Calculated properties

Within DFT-HSE06, Cu_{i}-La_{Al} in α-alumina (charge +3, spin 1, about C1 symmetry, nucleus: O with 4 Al at 1.89 to 2.16 Å and 1 Cu at 1.93 Å, 1.93 Å from the atom with the most spin) is found to have a ¹⁷O A_iso of -18.2 MHz, a ¹⁷O anisotropic HFCC A_aniso (A∥ = A_iso + 2A_aniso) of -13.8 MHz, a ¹⁷O CQ of -2.91 MHz, a nuclear quadrupole coupling asymmetry η of 0.83, a Voronoi spin population of the atom of 0.143 electrons and a PAW-sphere s spin population of the atom of 0.005 electrons.